At the rMS-RPBEl level, Be substituting for Ni in NiSi2 (Fm-3m) (1 in 8) shows a DOS near EF (about ±0.4 eV) of 0.282 states/eV per atom.
At the GGA-PBEsol level, Pd4S (P-421c) shows a DOS near EF (about ±0.4 eV) of 0.613 states/eV per atom.
At the r2SCAN+D3(BJ)-ATM+SOC level, a neutral In interstitial in PdIn6 (P4/mmm) (28-site supercell) shows a DOS near EF (about ±0.4 eV) of 0.427 states/eV per atom.
According to r2SCAN+rVV10, a Cu-for-Pt substitution (site 2 of 4) in Zr2Pt9Sn (P4/mmm) (1/18 substitution) has a DOS near EF (about ±0.4 eV) of 0.268 states/eV per atom.
At the GGA-PBEsol level, Ba2Cu6P3 (P-62m) shows a DOS near EF (about ±0.4 eV) of 0.273 states/eV per atom, a G_VRH of 16.67 GPa, a Young's modulus E in the Hill approximation of 44.86 GPa, a C11 of 57.69 GPa, a C12 of 50.07 GPa and a C13 of 19.73 GPa.
According to GGA-PBEsol, a neutral Hf vacancy (next to 6 N) in Hf2Nb4CN5 (P3m1) (48-atom cell) has a DOS near EF (about ±0.4 eV) of 0.263 states/eV per atom.
According to r2SCAN+SOC, Ta5WC6 (C2/m) has a DOS near EF (about ±0.4 eV) of 0.345 states/eV per atom.
According to vdW-DF2, a Sc-for-Hf substitution (site 2 of 2) in Hf3Ta2NbC6 (P-3m1) (1/9 substitution) has a DOS near EF (about ±0.4 eV) of 0.297 states/eV per atom.